Computed values

* amorphous hydrogenated silicon carbonitride (a-SiCN:H) containing 39 at.% hydrogen (Si36N22C28H54 model), reaction Si-CH3 + NH3 → Si-NH2 + CH4 of one molecule with one Si-CH3 bond, in the reacted structure, from one site chosen for its low-lying saddle point, scissile bond 1.87 Å, target Si with a first shell of 2 N and 2 C, leaving C with 3 H and 1 Si at 109°, 110° and 114° to the scissile bond: r2SCAN+rVV10 (remark: the glass is a bond-switching model) net Bader charge of the silicon atom under attack 2.98 e, Bader charge on the N atom of the molecule -1.59 e